Calculated properties

Task: estimate the r2SCAN meta-GGA result for Hf₂N₂Po in C2/c.
Answer: E_form -1.5 eV per atom

Task: estimate the HSE06 hybrid DFT result for Hf₂N₃NbO₂ in Cmcm.
Answer: E_form -2.2 eV per atom

Q: What does r2SCAN+rVV10 give for GdSc22AlTe12S24 in Pmm2?
A: The E_form is -1.9 eV per atom.

Task: estimate the r2SCAN meta-GGA result for HfOsSnTa in P4/nmm.
Answer: E_form -0.3 eV per atom

Q: What does r2SCAN meta-GGA give for Al₁₀CoMn₉ in P4/m?
A: The E_form is -0.3 eV per atom.

Q: What does r2SCAN+rVV10 give for MoTe2O7 in P21/c?
A: The E_form is -1.5 eV per atom.

Q: What does r2SCAN meta-GGA give for N₁₂Ni₁₁PoZr₃₆ in Pmm2?
A: The E_form is -1.0 eV per atom.

Q: What does r2SCAN meta-GGA give for MgO₅Te₂ in Pbcn?
A: The E_form is -1.6 eV per atom.

Task: estimate the HSE06 hybrid DFT result for NaSrMoReO8 in I-4.
Answer: E_form -2.2 eV per atom

Task: estimate the DFT-LDA result for CoGa₂NiTh in P4/nmm.
Answer: E_form -0.6 eV per atom

Task: estimate the r2SCAN meta-GGA result for TaTe4 in P4/ncc.
Answer: E_form -0.3 eV per atom

Q: What does r2SCAN+U give for Ag11V12O36 in C2?
A: The E_form is -1.7 eV per atom.

Task: estimate the r2SCAN meta-GGA result for Ga₂Lu₃O₁₈ScSr₉ in P-3.
Answer: E_form -3.1 eV per atom

Q: What does r2SCAN meta-GGA give for IrCu2Zn in P4/mmm?
A: The E_form is -0.1 eV per atom.

Q: What does r2SCAN meta-GGA give for C₂₈GeHf₃₅Sb₁₀Sn₃Tl in R3?
A: The E_form is -0.9 eV per atom.

Q: What does r2SCAN meta-GGA give for SrAgTiTaO6 in P21 (no spin)?
A: The E_form is -2.8 eV per atom.

Task: estimate the r2SCAN meta-GGA result for N₂WZn in P6₃mc.
Answer: E_form -0.4 eV per atom

Task: estimate the r2SCAN meta-GGA result for NbWSi in P-62m.
Answer: E_form -0.5 eV per atom

Task: estimate the r2SCAN meta-GGA result for AgAl₈O₄₈Y₂₃ in Pm.
Answer: E_form -3.6 eV per atom

Q: What does r2SCAN meta-GGA give for CoGe₂Th in Cmcm?
A: The E_form is -0.6 eV per atom.

Task: estimate the r2SCAN+U result for O₅RuSr in P-1.
Answer: E_form -1.4 eV per atom

Q: What does HSE06 hybrid DFT give for Ba5Ta4O15 in C2/m?
A: The E_form is -3.1 eV per atom.

Task: estimate the r2SCAN meta-GGA result for O₈Si₃Sr₂ in P2₁/c.
Answer: E_form -3.2 eV per atom

Task: estimate the r2SCANh result for LiBa3LuSi2N6 in Cc.
Answer: E_form -1.2 eV per atom